Simulation summary

DFT (PBE) run on Sr2CuO3 in Immm, (100) face, d_slab = 7.1 Å finished: surface energy = 1.17 J/m2
DFT (PBEsol) run on InBiGaAlSb4 in I-4 finished: volume = 33.6 Å³/atom
r2SCAN meta-GGA run on AgCu2 in P-3m1, (11-20) face, d_slab = 4.0 Å finished: surface energy = 1.33 J/m2
PBE+D3(BJ) run on CdO in Fm-3m, (001) surface, 16.5 Å film (remark: doubtful: it includes the strain energy of another functional's geometry) finished: surface energy = 0.82 J/m2 [experimental value: CdO (Fm-3m): mean surface energy 0.5 J/m² (rough surface enthalpy from heat of dissolution of powder, heat of solution calorimetry)]
DFT-LDA run on MoSi2-type Ti2Zn, (110) face, d_slab = 10.6 Å (remark: doubtful: it includes the strain energy of another functional's geometry) finished: surface energy = 2.14 J/m2
DFT (PBEsol) run on CoMnCTe in Pmn2_1, P substitutional on C (P(C)), substituted fraction x = 1/8 finished: density of states within about 0.4 eV of the Fermi level = 0.665 states/eV per atom, spin polarisation near the Fermi level = -11.44 %, net spin moment of the cell = 16.02 μB, largest spin moment on one atom = 2.288 μB
DFT (PBEsol) run on VW2 in Fmmm finished: computed band gap = 0.00 eV
rSCAN run on GeSi4C in Cm, (010) face, d_slab = 7.2 Å (remark: doubtful: it includes the strain energy of another functional's geometry) finished: surface energy = 1.36 J/m2
HSE06 hybrid DFT run on wurtzite MgTe in P63mc, P substituting for Te, 1 in 18 finished: computed widest gap near the Fermi level = 2.931 eV, computed gap between filled and empty levels = 0.170 eV, net spin moment of the cell = 1 μB, largest spin moment on one atom = 0.159 μB [experimental value: undoped MgTe (β, wurtzite, P63mc): band gap 3.49 eV (direct)]
DFT (PBE) run on Ni2GeSi in Pmc2_1 finished: lattice constant a = 3.406 Å, lattice constant b = 5.752 Å, lattice constant c = 5.300 Å, density = 6.976 g/cm³, mean distance to the nearest neighbour = 2.319 Å, shortest distance between two atoms = 2.292 Å
PET-OMat-S (machine-learned potential) run on InGa5Al2P6Sb2 in Fmm2 finished: volume = 23.6 Å³/atom
r2SCAN meta-GGA run on BeCd3Zn2S6 in P3m1, Ag substitutional on Cd (Ag(Cd)) (site 1 of 3), substituted fraction x = 1/9 finished: lattice constant a = 3.874 Å, lattice constant c = 19.69 Å, mean distance from the doped site to its 4 nearest neighbours = 2.474 Å, change in volume per atom = -0.934 %
r2SCAN meta-GGA run on ZnO in F-43m, (110) face, d_slab = 8.0 Å finished: surface energy = 1.16 J/m2
DFT (PBEsol) run on HfWO5 in Pmm2, N substituting for O (site 6 of 6), 10% N finished: lattice constant a = 3.833 Å, lattice constant b = 13.38 Å, mean distance from the doped site to its 2 nearest neighbours = 2.018 Å, change in volume per atom = 2.092 %
PET-OMat-S (machine-learned potential) run on Na2Te in Pnma, P substitutional on Te (P(Te)), substituted fraction x = 1/8 finished: substitution energy = 2.53 eV
PET-OMAD-S (machine-learned potential) run on theta-TaN in P-6m2 finished: formation energy = -1.36 eV/atom [experimental value: TaN (phase not stated): formation enthalpy -242.62 kJ/mol, or -1.2573 eV/atom (298 K)]